Within r2SCAN+rVV10, a Br atom (bonded to Ta of the surface; one of 2 alike) of reacted Br2 (split into 2 × Br (on Ta)) on bare cubic TaN(100), distorted (coverage 0.65 per nm²) (remark: the thin slab distorts; the surface is metastable, as it has a lower form; other products may be lower) is found to have a Br–Ta bond length to the surface of 2.55 Å and a height above the topmost non-hydrogen atom of the adsorbate-free surface of 2.0 Å.